* Ag1 F8 W1 (space group P6₃mc): r2SCAN+U theoretical E$_{g}$ 0.7 eV
* Rb2LiYF6 (space group Fm-3m): DD-r2SCANH with spin-orbit coupling difference between the lowest direct and fundamental band gaps (E$_{dir}$ − E$_{g}$) in DD-r2SCANH 0.00 eV
* Mg$_{6}$Tb (space group R$\bar{3}$m), ISPIN = 1: PBE bulk modulus B$_{0}$ 36 GPa
* Hf$_{4}$B$_{2}$O$_{11}$ (space group C2): PBE ΔE$_{f}$ -3.1 eV atom⁻¹
* LiCl·6H2O (space group P-1): r2SCAN+D3 ΔE$_{f}$ -1.2 eV atom⁻¹
* Li2HfVO4 (space group P-1): r2SCAN magnetization M 0.0 Bohr magnetons per atom
* Nb5 Re2 Sn1 W2 (space group R3̄m): r2SCAN bulk modulus B$_{0}$ 233 GPa
* GdRh3Si2 (space group P6/mmm): r2SCAN atomic volume 16 Å³/atom
* rock-salt NaI: r2SCAN+rVV10 magnetization M 0.0 Bohr magnetons per atom
* marcasite-type FeSe$_{2}$: PBE mass per unit volume 7.11 g/cm^3, formation energy with respect to competing phases -144 meV per atom, cohesive energy E$_{c}$ 3.74 eV atom⁻¹ [observed: density = 7.21 g/cm³ (ferroselite)]
* CoAgF$_{3}$ (space group Imma): r2SCAN+U atomic volume 13 Å³/atom
* Sn$_{4}$Ir$_{4}$Sr$_{3}$ (space group I$\bar{4}$3m): r2SCAN mass per unit volume 9.37 g/cm^3, cohesive energy E$_{c}$ 4.85 eV atom⁻¹, D(E$_{F}$) 0.69 per eV per atom
* Lu2TiO5 (space group Pnma): r2SCAN theoretical E$_{g}$ (direct) 3.77 eV
* KInSn2 (space group I-42d): r2SCAN ΔE$_{f}$ -0.3 eV atom⁻¹
* antiperovskite AlDy$_{3}$C: r2SCAN+rVV10 mass per unit volume 7.62 g/cm^3, D(E$_{F}$) 0.115 per eV per atom
* hexagonal Co2Ge (space group P63/mmc): r2SCAN atomic volume 12 Å³/atom
* ZrGeO4 (space group I41/a): r2SCAN+rVV10 mass per unit volume 6.06 g/cm^3, formation energy with respect to competing phases -15 meV per atom, cohesive energy E$_{c}$ 6.45 eV atom⁻¹
* Lu$_{10}$O$_{23}$Se$_{4}$ (space group Aea2): PBEsol mass per unit volume 7.98 g/cm^3
* FeRbF$_{4}$ (space group Pbcm): r2SCAN+rVV10 ΔE$_{f}$ -2.9 eV atom⁻¹
* NiMnGe (space group F$\bar{4}$3m): PBEsol electron-phonon resistivity at 300 K along the direction of highest conductivity 11.49 μΩ·cm, average transport spin polarization P (phonon scattering only) 100 %, magnitude of the mean phonon-limited current spin polarization 100 %, highest spin polarisation of the phonon-limited conductivity along any direction 100 %
* ErS$_{2}$ (space group I4/mmm): r2SCAN atomic volume 19 Å³/atom
* YbCs$_{2}$Cl$_{4}$ (space group I4/mmm): DD-r2SCANH with spin-orbit coupling difference between the lowest direct and fundamental band gaps (E$_{dir}$ − E$_{g}$) in DD-r2SCANH 0.00 eV
* MgSr$_{2}$P$_{2}$ (space group Cmc2$_{1}$): G0W0 with the Bethe-Salpeter equation (from r2SCAN) (remark: estimated for the indirect exciton, with the direct one at 2.36 eV) theoretical G0W0+BSE optical gap 2.19 eV
* ThOSe (space group P4/nmm): r2SCAN bulk modulus B$_{0}$ 125 GPa